Zr3Pt2AuAl3 in P-62m | r2SCAN | wavelength of the dip in reflectivity 600 nm | minimum reflectance of the dip 54 %
Y10C3Bi4 in I4/mmm | r2SCAN+rVV10 | wavelength of the dip in reflectivity 560 nm | minimum reflectance of the dip 26 %
LaPd8Cu4 in I4/mmm | r2SCAN | wavelength of the dip in reflectivity 480 nm | minimum reflectance of the dip 51 %
LaCo2B6 in Immm | r2SCAN | wavelength of the dip in reflectivity 420 nm | minimum reflectance of the dip 38 %
Cu2ZnSi in R3m | r2SCAN | wavelength of the dip in reflectivity 450 nm | minimum reflectance of the dip 61 %
Mg2NiCuGe2 in Ibam | r2SCAN | wavelength of the dip in reflectivity 530 nm | minimum reflectance of the dip 33 %
Sr3PdSn3Ge2 in P-62m | r2SCAN | wavelength of the dip in reflectivity 410 nm | minimum reflectance of the dip 48 %
Sc6Ru5Ge in Immm | r2SCAN | wavelength of the dip in reflectivity 450 nm | minimum reflectance of the dip 40 %
CuAl2 in Pnma | r2SCAN | wavelength of the dip in reflectivity 570 nm | minimum reflectance of the dip 72 %
Sr3Zn4Sn2 in C2/m | r2SCAN | wavelength of the dip in reflectivity 410 nm | minimum reflectance of the dip 35 %
CaZrB4 in P6/mmm | r2SCAN | wavelength of the dip in reflectivity 660 nm | minimum reflectance of the dip 32 %
YIr2Al2 in P4/nmm | r2SCAN | wavelength of the dip in reflectivity 540 nm | minimum reflectance of the dip 51 %
BaPdAlSi2 in I-4m2 | r2SCAN | wavelength of the dip in reflectivity 670 nm | minimum reflectance of the dip 45 %
La6CP2S3 in C2/m | r2SCAN+rVV10 | wavelength of the dip in reflectivity 740 nm | minimum reflectance of the dip 15 %
LaSeS in I4/mmm | r2SCAN | wavelength of the dip in reflectivity 450 nm | minimum reflectance of the dip 16 %
Hf2TiNi3 in Pmmn | r2SCAN | wavelength of the dip in reflectivity 460 nm | minimum reflectance of the dip 48 %
TaWTe4 in Cm | r2SCAN+rVV10 | wavelength of the dip in reflectivity 690 nm | minimum reflectance of the dip 35 %
La in P6/mmm | r2SCAN | wavelength of the dip in reflectivity 690 nm | minimum reflectance of the dip 67 %
Ti4TaGe3 in I4/mcm | r2SCAN | wavelength of the dip in reflectivity 550 nm | minimum reflectance of the dip 45 %
ZrNiAl4 in Cmcm | r2SCAN | wavelength of the dip in reflectivity 660 nm | minimum reflectance of the dip 55 %
CaLa2YSe4 in P2/m | r2SCAN+rVV10 | wavelength of the dip in reflectivity 440 nm | minimum reflectance of the dip 8 %
Fe2Co4AlSi in R-3m | r2SCAN | wavelength of the dip in reflectivity 420 nm | minimum reflectance of the dip 49 %
Sc2IrAl8 in P4/mmm | r2SCAN | wavelength of the dip in reflectivity 700 nm | minimum reflectance of the dip 54 %
Sr5Zn4Ga in P4/mmm | r2SCAN | wavelength of the dip in reflectivity 700 nm | minimum reflectance of the dip 59 %
Y3GaC3 in Pmma | r2SCAN | wavelength of the dip in reflectivity 610 nm | minimum reflectance of the dip 38 %
ZrNbSi in Pnma | r2SCAN | wavelength of the dip in reflectivity 400 nm | minimum reflectance of the dip 45 %
RhRuO4 in I4_1md | r2SCAN | wavelength of the dip in reflectivity 500 nm | minimum reflectance of the dip 25 %
CaY2SnN in P4/mmm | r2SCAN | wavelength of the dip in reflectivity 700 nm | minimum reflectance of the dip 33 %
Rh6Ga5Al in Immm | r2SCAN | wavelength of the dip in reflectivity 620 nm | minimum reflectance of the dip 41 %
ScCoGe in P-62m | r2SCAN | wavelength of the dip in reflectivity 570 nm | minimum reflectance of the dip 46 %
YScPt4In2 in P-6m2 | r2SCAN | wavelength of the dip in reflectivity 530 nm | minimum reflectance of the dip 43 %
Pd3InAl2 in P4/mmm | r2SCAN | wavelength of the dip in reflectivity 490 nm | minimum reflectance of the dip 36 %